Calculated properties

At the rev-vdW-DF2 level, the band of the antisymmetric Si-N stretch of N bonded to Hf and two Si (one mode per cell) at the reacting site before the step N-HfCl2(NH2)* + NH3 → N-HfCl(NH2)2* + HCl (earlier: HfCl4 binds at N-H and loses Cl as HCl, then NH3 replaces the grafted group's Cl with NH2, releasing HCl) on β-Si3N4(0001) with 6.0 NH2 and 6.0 NH per nm² (1.5 nm² cell) shows a mean length of the stretching bonds of 1.706 Å. At the DFT (PBEsol) level, the band of the Si-O stretch of OH bonded to Hf and Si (one mode per cell) at the reacting site after the step Hf-O-H* + HfCl4 → Hf-O-HfCl3* + HCl (earlier: HfCl4 binds at O-H and loses Cl as HCl, then H2O replaces the grafted group's Cl with OH, releasing HCl (three times)) on hydroxylated (101) face of α-cristobalite SiO2 with 4.9 OH nm⁻² present as single silanols (1.6 nm² per periodic cell) (remark: the product may have lower forms) shows a mean length of the stretching bonds of 1.693 Å. At the DFT (PBEsol) level, the band of the C-C stretch of CH3 bonded to C (mixed with the N-C stretch of CH2 bonded to C and N; the 3rd highest in wavenumber of 3 such; 2 modes per cell) at the reacting site after the step Si-H* + Hf(NEtMe)4 → Si-Hf(NEtMe)3* + HNEtMe on hydrogen-terminated silicon (100)-(2×1) with one hydrogen atom at each end of every dimer (1.2 nm² per periodic cell) (remark: the product may have lower forms) shows a mean length of the stretching bonds of 1.524 Å. At the DFT (PBEsol) level, the band of the antisymmetric Ru-B stretch of B bonded to three Ru (mixed with the antisymmetric stretch of H bonded to B and Ru; the higher in wavenumber of 2 such; one mode per cell) at the reacting site after the step BH3 → BH2* + H* on pristine Ru(0001) (1.0 nm² per periodic cell) (remark: the product may have lower forms) shows a mean length of the stretching bonds of 2.061 Å.